Computed values

crystal, symmetry, case, functional, result
barium tungsten nitride BaWN3, "P1, No. 1", -, r²SCAN+rVV10, calculated largest gap near E_F 1.151 eV; calculated energy gap between occupied and unoccupied states 1.151 eV
tin silicide SnSi6, "R3m, No. 160", "Ga_Si defect (site 7 of 12), 8.33% Ga substitution", optB86b-vdW, calculated energy gap between occupied and unoccupied states 0.000 eV